DFT results

Task: estimate the HSE06 on r2SCAN geometries result for an In atom (bonded to 6 O at 2.11 to 2.40 Å) in low-density non-crystalline InGaZnO4 (mass density 5.24 g/cm³) (defect-free, quenched sample 1) (remark: such values missed their lab check, which had only other elements; a learned potential made the glass; the sign means little, as η is near 1).
Answer: quadrupole coupling C_Q of ¹¹⁵In -110 MHz